Calculated properties

According to r2SCAN, tetragonal Ca2F6Mg (space group P42/mnm) has a bulk over shear modulus of 2.60, a longitudinal sound speed of 6.54 km/s, a transverse sound speed of 3.30 km/s, a mean sound speed of 3.70 km/s, a Debye temperature of 457 K and a minimum lattice thermal conductivity of 1.3 W/(m K).

At the r2SCAN level, tetragonal AlSr6Zn (space group I4/mmm) (remark: metallic, and in good metals electrons carry most of the heat) shows a bulk over shear modulus of 1.43, a longitudinal sound speed of 3.37 km/s, a transverse sound speed of 2.03 km/s, a mean sound speed of 2.24 km/s, a Debye temperature of 191 K and a minimum lattice thermal conductivity of 0.34 W/(m K).

According to r2SCAN, cubic CaIr4Mg (space group F-43m) (remark: metallic, and in good metals electrons carry most of the heat) has a bulk over shear modulus of 2.95, a longitudinal sound speed of 4.56 km/s, a transverse sound speed of 2.20 km/s, a mean sound speed of 2.48 km/s, a Debye temperature of 286 K and a minimum lattice thermal conductivity of 0.75 W/(m K).

At the r2SCAN level, tetragonal IrLa2O2P2Rh (space group P-4m2) (remark: metallic, and in good metals electrons carry most of the heat) shows a bulk over shear modulus of 2.20, a longitudinal sound speed of 4.66 km/s, a transverse sound speed of 2.48 km/s, a mean sound speed of 2.77 km/s, a Debye temperature of 318 K and a minimum lattice thermal conductivity of 0.80 W/(m K).

According to r2SCAN, PrRu4B4 (space group I41/acd) (remark: metallic, and in good metals electrons carry most of the heat) has a bulk over shear modulus of 2.16, a longitudinal sound speed of 6.64 km/s, a transverse sound speed of 3.55 km/s, a mean sound speed of 3.97 km/s, a Debye temperature of 517 K and a minimum lattice thermal conductivity of 1.5 W/(m K).

At the r2SCAN+rVV10 level, rhombohedral Bi8S3 (space group R-3m) (remark: metallic, and in good metals electrons carry most of the heat) shows a bulk over shear modulus of 1.93, a longitudinal sound speed of 2.70 km/s, a transverse sound speed of 1.49 km/s, a mean sound speed of 1.66 km/s, a Debye temperature of 158 K and a minimum lattice thermal conductivity of 0.32 W/(m K).

According to r2SCAN, CaZr2Pd9 (space group P4/mmm) (remark: metallic, and in good metals electrons carry most of the heat) has a bulk over shear modulus of 2.15, a longitudinal sound speed of 4.94 km/s, a transverse sound speed of 2.65 km/s, a mean sound speed of 2.96 km/s, a Debye temperature of 347 K and a minimum lattice thermal conductivity of 0.88 W/(m K).

According to r2SCAN, CaRh3ZnGa (space group P-6m2) (remark: metallic, and in good metals electrons carry most of the heat) has a bulk over shear modulus of 2.65, a longitudinal sound speed of 5.08 km/s, a transverse sound speed of 2.55 km/s, a mean sound speed of 2.86 km/s, a Debye temperature of 331 K and a minimum lattice thermal conductivity of 0.86 W/(m K).

According to r2SCAN+rVV10, triclinic C10H24CdCl2N4S2 (space group P-1) has a bulk over shear modulus of 2.82, a longitudinal sound speed of 3.71 km/s, a transverse sound speed of 1.82 km/s, a mean sound speed of 2.05 km/s, a Debye temperature of 281 K and a minimum lattice thermal conductivity of 0.87 W/(m K).

At the r2SCAN level, hexagonal Au2CuIn3La3 (space group P-62m) (remark: metallic, and in good metals electrons carry most of the heat) shows a bulk over shear modulus of 2.54, a longitudinal sound speed of 3.52 km/s, a transverse sound speed of 1.79 km/s, a mean sound speed of 2.00 km/s, a Debye temperature of 204 K and a minimum lattice thermal conductivity of 0.46 W/(m K).

According to r2SCAN+rVV10, tetragonal BaFGeIn (space group P4/nmm) (remark: metallic, and in good metals electrons carry most of the heat) has a bulk over shear modulus of 2.02, a longitudinal sound speed of 3.64 km/s, a transverse sound speed of 1.99 km/s, a mean sound speed of 2.22 km/s, a Debye temperature of 230 K and a minimum lattice thermal conductivity of 0.51 W/(m K).

According to r2SCAN, PbPdSi(P2O7)2 (space group P21/m) has a bulk over shear modulus of 1.39, a longitudinal sound speed of 5.34 km/s, a transverse sound speed of 3.24 km/s, a mean sound speed of 3.58 km/s, a Debye temperature of 466 K and a minimum lattice thermal conductivity of 1.3 W/(m K).

According to r2SCAN, cubic B3N6NaSr4 (space group Im-3m) has a bulk over shear modulus of 1.80, a longitudinal sound speed of 6.02 km/s, a transverse sound speed of 3.40 km/s, a mean sound speed of 3.78 km/s, a Debye temperature of 454 K and a minimum lattice thermal conductivity of 1.2 W/(m K).

At the r2SCAN level, rhombohedral Cu4MnZn3 (space group R-3m) (remark: metallic, and in good metals electrons carry most of the heat) shows a bulk over shear modulus of 3.37, a longitudinal sound speed of 4.65 km/s, a transverse sound speed of 2.14 km/s, a mean sound speed of 2.41 km/s, a Debye temperature of 309 K and a minimum lattice thermal conductivity of 0.92 W/(m K).

At the r2SCAN+rVV10 level, tetragonal AlGaTe4Zn (space group I-4) shows a bulk over shear modulus of 1.63, a longitudinal sound speed of 3.59 km/s, a transverse sound speed of 2.09 km/s, a mean sound speed of 2.32 km/s, a Debye temperature of 221 K and a minimum lattice thermal conductivity of 0.45 W/(m K).

At the r2SCAN level, orthorhombic AlCa3P3 (space group Cmce) shows a bulk over shear modulus of 1.94, a longitudinal sound speed of 6.38 km/s, a transverse sound speed of 3.53 km/s, a mean sound speed of 3.93 km/s, a Debye temperature of 409 K and a minimum lattice thermal conductivity of 0.91 W/(m K).

According to r2SCAN, LiTaIrGa (space group F-43m) has a bulk over shear modulus of 2.06, a longitudinal sound speed of 4.94 km/s, a transverse sound speed of 2.68 km/s, a mean sound speed of 2.99 km/s, a Debye temperature of 367 K and a minimum lattice thermal conductivity of 0.97 W/(m K).

At the r2SCAN level, orthorhombic BaGa5Pt2 (space group Immm) (remark: metallic, and in good metals electrons carry most of the heat) shows a bulk over shear modulus of 1.73, a longitudinal sound speed of 3.74 km/s, a transverse sound speed of 2.14 km/s, a mean sound speed of 2.37 km/s, a Debye temperature of 261 K and a minimum lattice thermal conductivity of 0.61 W/(m K).

At the r2SCAN level, monoclinic GeN3P (space group P21) shows a bulk over shear modulus of 1.28, a longitudinal sound speed of 7.81 km/s, a transverse sound speed of 4.83 km/s, a mean sound speed of 5.33 km/s, a Debye temperature of 694 K and a minimum lattice thermal conductivity of 1.9 W/(m K).

According to r2SCAN, monoclinic Ga2La8Pd (space group C2/m) (remark: metallic, and in good metals electrons carry most of the heat) has a bulk over shear modulus of 2.64, a longitudinal sound speed of 2.97 km/s, a transverse sound speed of 1.49 km/s, a mean sound speed of 1.67 km/s, a Debye temperature of 159 K and a minimum lattice thermal conductivity of 0.34 W/(m K).

According to r2SCAN, MoIr2Zn (space group P4/mmm) (remark: metallic, and in good metals electrons carry most of the heat) has a bulk over shear modulus of 1.94, a longitudinal sound speed of 5.30 km/s, a transverse sound speed of 2.93 km/s, a mean sound speed of 3.26 km/s, a Debye temperature of 401 K and a minimum lattice thermal conductivity of 1.1 W/(m K).

At the r2SCAN level, Gd2ReO5 (space group P4/n) shows a bulk over shear modulus of 2.16, a longitudinal sound speed of 5.05 km/s, a transverse sound speed of 2.70 km/s, a mean sound speed of 3.02 km/s, a Debye temperature of 381 K and a minimum lattice thermal conductivity of 1.0 W/(m K).

At the r2SCAN level, tetragonal Al4HfNi15 (space group P4/mmm) (remark: metallic, and in good metals electrons carry most of the heat) shows a bulk over shear modulus of 2.01, a longitudinal sound speed of 6.24 km/s, a transverse sound speed of 3.41 km/s, a mean sound speed of 3.81 km/s, a Debye temperature of 505 K and a minimum lattice thermal conductivity of 1.4 W/(m K).

According to r2SCAN, orthorhombic BeCdSe2 (space group Pna21) has a bulk over shear modulus of 2.19, a longitudinal sound speed of 4.43 km/s, a transverse sound speed of 2.36 km/s, a mean sound speed of 2.64 km/s, a Debye temperature of 279 K and a minimum lattice thermal conductivity of 0.64 W/(m K).

At the r2SCAN level, cubic BaBiO3 (space group Pm-3m) (remark: metallic, and in good metals electrons carry most of the heat) shows a bulk over shear modulus of 1.88, a longitudinal sound speed of 5.16 km/s, a transverse sound speed of 2.87 km/s, a mean sound speed of 3.20 km/s, a Debye temperature of 373 K and a minimum lattice thermal conductivity of 0.93 W/(m K).

According to r2SCAN, MgMn4Rh5 (space group P4/mmm) (remark: metallic, and in good metals electrons carry most of the heat) has a bulk over shear modulus of 1.99, a longitudinal sound speed of 5.58 km/s, a transverse sound speed of 3.06 km/s, a mean sound speed of 3.41 km/s, a Debye temperature of 421 K and a minimum lattice thermal conductivity of 1.1 W/(m K).

At the r2SCAN+U level, CeB4O6(OH)2Cl (space group Cc) shows a bulk over shear modulus of 1.72, a longitudinal sound speed of 6.59 km/s, a transverse sound speed of 3.77 km/s, a mean sound speed of 4.19 km/s, a Debye temperature of 565 K and a minimum lattice thermal conductivity of 1.6 W/(m K).

According to r2SCAN+U, triclinic La3Mo2O10 (space group P1) has a bulk over shear modulus of 2.00, a longitudinal sound speed of 5.21 km/s, a transverse sound speed of 2.85 km/s, a mean sound speed of 3.18 km/s, a Debye temperature of 390 K and a minimum lattice thermal conductivity of 1.0 W/(m K).

At the r2SCAN level, monoclinic Ba2NbO6Sr (space group P21/c) shows a bulk over shear modulus of 2.59, a longitudinal sound speed of 5.26 km/s, a transverse sound speed of 2.66 km/s, a mean sound speed of 2.98 km/s, a Debye temperature of 349 K and a minimum lattice thermal conductivity of 0.91 W/(m K).

At the r2SCAN level, orthorhombic CuMn2Se4Sr (space group Cmcm) (remark: metallic, and in good metals electrons carry most of the heat) shows a bulk over shear modulus of 4.07, a longitudinal sound speed of 3.79 km/s, a transverse sound speed of 1.63 km/s, a mean sound speed of 1.84 km/s, a Debye temperature of 196 K and a minimum lattice thermal conductivity of 0.50 W/(m K).

At the r2SCAN level, hexagonal ordered Mg0.9375Zn0.0625 (space group P-6m2) (remark: metallic, and in good metals electrons carry most of the heat) shows a bulk over shear modulus of 1.72, a longitudinal sound speed of 5.96 km/s, a transverse sound speed of 3.41 km/s, a mean sound speed of 3.79 km/s, a Debye temperature of 403 K and a minimum lattice thermal conductivity of 0.91 W/(m K).

At the r2SCAN level, A-type O3Pm2 shows a bulk over shear modulus of 2.83, a longitudinal sound speed of 5.25 km/s, a transverse sound speed of 2.57 km/s, a mean sound speed of 2.89 km/s, a Debye temperature of 348 K and a minimum lattice thermal conductivity of 0.95 W/(m K).